* B2 AlTi (Pm-3m), (211) face: r²SCAN (remark: perhaps lowered by a distortion) specific surface energy 1.74 J m-2